Calculated properties

Nb₂WB₆ (No. 166), cell parameters taken from Mo₂WB₆ by rMS-RPBEl → electronic DOS in a window of about ±0.2 eV centered on the Fermi energy 0.387 states/eV per atom
NbNi₂ (No. 71) by AM05 → electronic DOS in a window of about ±0.2 eV centered on the Fermi energy 0.740 states/eV per atom, mean magnitude of the group velocity on the Fermi surface 3.773 10⁵ m/s
delafossite PdCoO2 (R-3m), -0.8% biaxial strain in the (10-10) plane by GGA-PBEsol → electronic DOS in a window of about ±0.2 eV centered on the Fermi energy 0.152 states/eV per atom, mean magnitude of the group velocity on the Fermi surface 5.598 10⁵ m/s, E_strained − E_unstrained 1.963 meV atom⁻¹, average in-plane stress (tensile positive) -3.914 GPa
ZrMoN₂ (No. 38) by HSE → electronic DOS in a window of about ±0.2 eV centered on the Fermi energy 0.169 states/eV per atom
Nb₄ZnAlC₂ (No. 187) by DFT-LDA → electronic DOS in a window of about ±0.2 eV centered on the Fermi energy 0.452 states/eV per atom
Ta₂WVP₄ (No. 187) by r²SCAN → electronic DOS in a window of about ±0.2 eV centered on the Fermi energy 0.353 states/eV per atom
CuSiSO2 (Pmc21), at 2 GPa by rVV10 → electronic DOS in a window of about ±0.2 eV centered on the Fermi energy 0.342 states/eV per atom, spin polarization P close to the Fermi level -54.07 %
Co2PdPt5 (I4/mmm), +2.4% uniaxial strain along [001], other dimensions held by r²SCAN → electronic DOS in a window of about ±0.2 eV centered on the Fermi energy 0.785 states/eV per atom, spin polarization P close to the Fermi level -20.14 %, largest atomic spin magnetic moment 2.300 Bohr magnetons, uniaxial stress (+ tensile, − compressive) 7.152 GPa
NiCu₂Sn₄ (No. 12), +1% [001] uniaxial strain by DFT-LDA → electronic DOS in a window of about ±0.2 eV centered on the Fermi energy 0.344 states/eV per atom, E_strained − E_unstrained 0.693 meV atom⁻¹, uniaxial stress (+ tensile, − compressive) 1.067 GPa
Ca₃AgMg₂ (No. 123) by HSEsol → electronic DOS in a window of about ±0.2 eV centered on the Fermi energy 0.708 states/eV per atom
Hf₃TiRh₂ (No. 99), -2.25% biaxial strain parallel to (001), zero out-of-plane strain by LDA+SOC → electronic DOS in a window of about ±0.2 eV centered on the Fermi energy 0.646 states/eV per atom
BaMg₄Ga₂Si (No. 123) by r²SCAN+SOC → electronic DOS in a window of about ±0.2 eV centered on the Fermi energy 0.326 states/eV per atom